Computed values

ordered Sn0.5Ge0.1Si0.4 (space group Cm) | DFT (PBEsol) | calculated max. energy gap near E_F 0.256 eV | calculated gap between the highest occupied and lowest unoccupied levels 0.256 eV
Hf2Co2Zn, (010) film, about 10 Å thick (on the ordered crystal's own axes) | r2SCAN meta-GGA | workfunction 4.12 eV
Sc2Ag2SnS6 (space group C2/m), (010) surface, 16.7 Å film | r2SCAN meta-GGA | avg. NN distance r_NN 2.540 Å | extent of the slab's atomic coordinates along the surface normal 15.07 Å | minimum atomic pair distance r_min 2.450 Å
copper gallium telluride (CuGa2Te4) (space group I-42m), (101) facet, t_film = 10.3 Å | HSE06 hybrid DFT | near-Fermi-level density of states (DOS, window half-width ≈ 0.2 eV) 0.514 states/eV per atom
francium aluminum germanide (FrAlGe) (space group P4/nmm) | PET-MAD-S 1.6 (machine-learned potential) (remark: doubtful: it relaxed to a cell whose proportions differ from the given one's by over 8%) | enthalpy of formation -0.25 eV/atom
CoPdAu2Sn4 intermetallic (space group C2/m), (010) facet, t_film = 10.3 Å | r2SCAN meta-GGA | workfunction 4.57 eV
CsKCdPb (space group Ama2), Ba substituting for K, 25% Ba | r2SCAN+rVV10 (remark: doubtful) | total magnetic moment per cell 0.407 μB | max. atomic spin moment m_s 0.033 μB
SrCu3 intermetallic (space group C2/m), neutral N interstitial, 36-atom cell, Sr-rich growth conditions | MACE-MPA-0 (machine-learned potential) | formation energy -0.13 eV
La4Ag3Au intermetallic (space group Pm) | r2SCAN meta-GGA | enthalpy of formation -0.44 eV/atom
MgSiO3 post-perovskite (space group Cmcm), Ge substituting for Mg, substitution level 1/6 | r2SCAN meta-GGA | substitution energy 5.56 eV
titanium vanadium antimonide (Ti6VSb2) (space group P-62m) | r2SCAN+rVV10 | near-Fermi-level density of states (DOS, window half-width ≈ 0.4 eV) 0.944 states/eV per atom
calcium zinc gallium silicide (Ca2Zn4Ga3Si) (space group P-4m2), Ag substituting for Zn (site 3 of 3), substitution level 1/12 | DFT (PBEsol) | substitution energy 0.13 eV
ordered Sr0.5Ca0.5F (10-10) surface (space group R-3m), t_film = 11.8 Å | DFT (PBEsol) | near-Fermi-level density of states (DOS, window half-width ≈ 0.2 eV) 0.325 states/eV per atom
AgAuCu4Ga2Te8 (space group Imm2) | r2SCAN meta-GGA | mean separation ⟨d⟩ between silver and its 4 closest neighbors 2.710 Å
Ca2HfZrSb4 (space group P2/m), As substituting for Sb (next to 3 Ca, 1 Hf and 2 Zr), 1 in 16 | r2SCAN+SOC | near-Fermi-level density of states (DOS, window half-width ≈ 0.4 eV) 0.215 states/eV per atom
Rh2ZnB (space group Cmcm) | HSE06 hybrid DFT | near-Fermi-level density of states (DOS, window half-width ≈ 0.2 eV) 0.265 states/eV per atom
HfTiCoIn intermetallic (space group P4mm) | r2SCAN meta-GGA (remark: doubtful: it includes the strain energy of another functional's geometry) | enthalpy of formation -0.26 eV/atom
Ba2Sr2Se3Te (space group Pmmm) | AM05 (remark: doubtful: it includes the strain energy of another functional's geometry) | enthalpy of formation -1.90 eV/atom
ordered Si0.5Ge0.25Sn0.25 (space group Ama2), C substituting for Ge, substitution level 1/8 | DFT (PBEsol) | calculated gap between the highest occupied and lowest unoccupied levels 0.000 eV
rock-salt GaN (110) surface, t_film = 13.4 Å | HSE12 | electron affinity χ 4.06 eV [experiment: GaN (P63mc): electron affinity 4.1 eV (n-type)]
Ca4MgAg5 intermetallic (space group P4/mmm) | r2SCAN meta-GGA | a-axis lattice constant 3.615 Å | unit-cell edge length c 18.09 Å
Si5C3 (space group I-42m), neutral Si-site vacancy (3-fold site), supercell size: 40 atoms | r2SCAN meta-GGA (remark: doubtful: a label or description may not fit the structure that was computed) | average outward movement of the atoms coordinating the defect site -0.050 Å
FeIr2Pt intermetallic, thin film exposing the (100) face, approximately 8 Å thick | MS-B86bl | workfunction 5.14 eV
Ag3SbTe4 (space group C2/m), Bi substituting for Te (next to 4 Ag and 2 Sb), substitution level 1/12 | SCAN+rVV10 | near-Fermi-level density of states (DOS, window half-width ≈ 0.4 eV) 0.422 states/eV per atom
La4PoTe3 (space group Pm-3m), neutral La vacancy (next to 2 Po and 4 Te), 32-atom cell | LDA+SOC | near-Fermi-level density of states (DOS, window half-width ≈ 0.4 eV) 0.740 states/eV per atom
Si4CGe3 (space group P-4m2), P substituting for Ge (site 1 of 2), substitution level 1/12 | HSE06 hybrid DFT (remark: doubtful: it includes the strain energy of another functional's geometry) | substitution energy -0.31 eV
orthorhombic TlO4Cl (space group Pnma), (010) surface, 8.6 Å film | MACE-MPA-0 (machine-learned potential) | E_surf 0.14 J m⁻²
Ca2Pd6As3 (space group P-62m), (10-10) surface, 12.6 Å film | HSE06 hybrid DFT (remark: doubtful: it includes the strain energy of another functional's geometry) | E_surf 0.87 J m⁻²
strontium platinum antimonide (SrPtSb2) (space group Cmcm) | DFT (PBEsol) | near-Fermi-level density of states (DOS, window half-width ≈ 0.4 eV) 0.371 states/eV per atom
Mn4Co3Ni intermetallic (space group Fmm2) | MEAM (force field) | G_H 56.75 GPa | VRH Young's modulus 153.2 GPa | frequency of the highest optical mode at Γ in the computed cell 259.3 cm-1 | mixing energy relative to MnCo and MnNi in the Pmma structure 0.742 meV/atom | Poisson's ratio (Hill) 0.349 | longitudinal wave velocity of the polycrystalline aggregate 5.465 km/s
Cs4KAu5 (space group P4/mmm), (110) surface, 5.9 Å film | TASK | ionization potential 3.28 eV
AgCu4Zn8 intermetallic (space group C2/m), Au substituting for Zn (12-fold site), substitution level 1/16 | PET-MAD-S 1.6 (machine-learned potential) | substitution energy -0.02 eV